SrCa4Mg [P4/mmm] | SevenNet-0 (machine-learned potential) | second-order elastic constant C44: 10.78 GPa | Voigt-Reuss-Hill Poisson ratio ν_VRH: 0.302 | speed of sound (longitudinal, polycrystalline): 3.781 km s⁻¹ | vt (polycrystal): 2.013 km s⁻¹ | θD from the mean sound velocity: 194.7 K
LaAuGa2 [R-3m] | PET-MAD-S 1.6 (machine-learned potential) | second-order elastic constant C44: 42.16 GPa | Voigt-Reuss-Hill Poisson ratio ν_VRH: 0.292 | speed of sound (longitudinal, polycrystalline): 3.784 km s⁻¹ | vt (polycrystal): 2.049 km s⁻¹ | θD from the mean sound velocity: 242.8 K
RhPdAs [P4/nmm] | PET-MAD-S 1.6 (machine-learned potential) | second-order elastic constant C44: 14.03 GPa | Voigt-Reuss-Hill Poisson ratio ν_VRH: 0.404 | speed of sound (longitudinal, polycrystalline): 4.447 km s⁻¹ | vt (polycrystal): 1.785 km s⁻¹ | θD from the mean sound velocity: 241.1 K
BeHg4S3Te2 [R3m] | PET-MAD-S 1.6 (machine-learned potential) | second-order elastic constant C44: 13.63 GPa | Voigt-Reuss-Hill Poisson ratio ν_VRH: 0.356 | speed of sound (longitudinal, polycrystalline): 3.162 km s⁻¹ | vt (polycrystal): 1.494 km s⁻¹ | θD from the mean sound velocity: 166.5 K
Hf2GaN [P6_3/mmc] | PET-OMat-S (machine-learned potential) | second-order elastic constant C44: 110.7 GPa | Voigt-Reuss-Hill Poisson ratio ν_VRH: 0.246 | speed of sound (longitudinal, polycrystalline): 4.882 km s⁻¹ | vt (polycrystal): 2.835 km s⁻¹ | θD from the mean sound velocity: 374.9 K
Cd3Mg2S4Te [R3m] | PET-MAD-S 1.6 (machine-learned potential) | second-order elastic constant C44: 14.86 GPa | Voigt-Reuss-Hill Poisson ratio ν_VRH: 0.357 | speed of sound (longitudinal, polycrystalline): 4.318 km s⁻¹ | vt (polycrystal): 2.034 km s⁻¹ | θD from the mean sound velocity: 229.6 K
Ti2Nb2C3 [I4/mmm] | PET-OMat-S (machine-learned potential) | second-order elastic constant C44: 112.5 GPa | Voigt-Reuss-Hill Poisson ratio ν_VRH: 0.248 | speed of sound (longitudinal, polycrystalline): 7.940 km s⁻¹ | vt (polycrystal): 4.595 km s⁻¹ | θD from the mean sound velocity: 656.3 K
WSn2 [I4/mcm] | PET-OMAD-S (machine-learned potential) | second-order elastic constant C44: 56.39 GPa | Voigt-Reuss-Hill Poisson ratio ν_VRH: 0.264 | speed of sound (longitudinal, polycrystalline): 4.487 km s⁻¹ | vt (polycrystal): 2.542 km s⁻¹ | θD from the mean sound velocity: 307.6 K
Sr2IrZnC [P4/mmm] | MACE-MPA-0 (machine-learned potential) | second-order elastic constant C44: 13.97 GPa | Voigt-Reuss-Hill Poisson ratio ν_VRH: 0.298 | speed of sound (longitudinal, polycrystalline): 3.833 km s⁻¹ | vt (polycrystal): 2.055 km s⁻¹ | θD from the mean sound velocity: 236.4 K
SrAu3Ga2 [P6/mmm] | PET-OMAD-S (machine-learned potential) | second-order elastic constant C44: 27.69 GPa | Voigt-Reuss-Hill Poisson ratio ν_VRH: 0.354 | speed of sound (longitudinal, polycrystalline): 3.260 km s⁻¹ | vt (polycrystal): 1.552 km s⁻¹ | θD from the mean sound velocity: 191.5 K
Au2CdSiTe4 [I-42m] | r2SCAN meta-GGA | second-order elastic constant C44: 21.84 GPa | Voigt-Reuss-Hill Poisson ratio ν_VRH: 0.360 | speed of sound (longitudinal, polycrystalline): 3.245 km s⁻¹ | vt (polycrystal): 1.516 km s⁻¹ | θD from the mean sound velocity: 162.0 K
In6P3BiSb2 [P3m1] | PET-OMat-S (machine-learned potential) | second-order elastic constant C44: 16.65 GPa | Voigt-Reuss-Hill Poisson ratio ν_VRH: 0.305 | speed of sound (longitudinal, polycrystalline): 3.529 km s⁻¹ | vt (polycrystal): 1.868 km s⁻¹ | θD from the mean sound velocity: 196.0 K
InGa5As6 [P31m] | GFN1-xTB (tight binding) | second-order elastic constant C44: 21.38 GPa | Voigt-Reuss-Hill Poisson ratio ν_VRH: 0.299 | Vickers hardness predicted by an empirical model: 4.149 GPa | speed of sound (longitudinal, polycrystalline): 4.281 km s⁻¹ | vt (polycrystal): 2.292 km s⁻¹ | θD from the mean sound velocity: 263.7 K
MgNiAgIn [F-43m] | HSE06 hybrid DFT | second-order elastic constant C44: 57.58 GPa | Voigt-Reuss-Hill Poisson ratio ν_VRH: 0.342
Be4GeSn [R-3m] | PET-OMAD-S (machine-learned potential) | second-order elastic constant C44: 20.28 GPa | Voigt-Reuss-Hill Poisson ratio ν_VRH: 0.392 | speed of sound (longitudinal, polycrystalline): 5.052 km s⁻¹ | vt (polycrystal): 2.133 km s⁻¹ | θD from the mean sound velocity: 296.1 K
LaPt2Cd2 [I4/mmm] | MACE-MPA-0 (machine-learned potential) | second-order elastic constant C44: 7.01 GPa | Voigt-Reuss-Hill Poisson ratio ν_VRH: 0.413 | speed of sound (longitudinal, polycrystalline): 3.042 km s⁻¹ | vt (polycrystal): 1.172 km s⁻¹ | θD from the mean sound velocity: 140.0 K